Ru-containing Σ = 17 (530)[001] symmetrical tilt boundary in BCC Mo, substituting for Mo, 3.46 solute atoms per nm²
functional: r2SCAN meta-GGA
remark: the solute changed the boundary's structure
closest Ru-Mo approach: 2.45 angstrom
net Bader charge of the Ru solute atom: -0.85 e
solute-induced expansion normal to the boundary (relative to the clean boundary): -0.06 angstrom